Relaxed structures from a DFT study of the gas-phase addition RuOF4 + H2S → Ru(OH)(SH)F4

They can include metastable forms and fragments. Learned potentials proposed many of the starting structures.

A free molecule (4 F, 2 H, 1 O, 1 Ru and 1 S atoms, triplet), relaxed in ωB97X-D3(BJ):
9
pbc="F F F"
Ru 0.259 0.191 -0.01
F -0.502 0.854 -1.573
F 1.933 0.354 -0.739
F 0.963 -0.77 1.418
F -1.45 -0.135 0.647
O 0.322 1.813 0.838
H -0.508 1.986 1.314
S 0.122 -2.029 -1.155
H -1.141 -2.264 -0.74
